With rev-vdW-DF2, we obtain for MnFeP₂S₆ [C2, monoclinic] an enthalpy of formation of -0.39 eV per atom.